Computed values

Crystal & Space group & Method & ε$_∞$ (r2SCAN) & experimental value \\
\hline
cubic LiAlSi & F-43m, #216 & DFT-r2SCAN & 13.26 & - \\
orthorhombic Y$_2$ZrO$_5$ & Pnma, #62 & DFT-r2SCAN & 4.67 & - \\
ilmenite-type CuVO$_3$ & R-3, #148 & DFT-r2SCAN & 17.57 & - \\
Al6C3N2 & R-3m & DFT-r2SCAN & 6.07 & - \\
SnTa2O6 & C2/c & DFT-r2SCAN & 5.63 & - \\
MgB2O4 & C2/c & DFT-r2SCAN & 2.86 & - \\
Zr3GeO8 & I-42m & DFT-r2SCAN & 4.78 & - \\
orthorhombic KCuZrS$_3$ & Cmcm, #63 & DFT-r2SCAN & 7.10 & - \\
wurtzite MgTe & P63mc & DFT-r2SCAN & 4.96 & - \\
tetragonal Ba$_5$Bi$_2$O$_2$ & P4/mmm, #123 & DFT-r2SCAN & 8.31 & - \\
Hg3BeTe4 & P-43m & DFT-r2SCAN & 11.56 & - \\
bixbyite Lu$_2$O$_3$ & - & DFT-r2SCAN & 3.87 & electronic permittivity 4 \\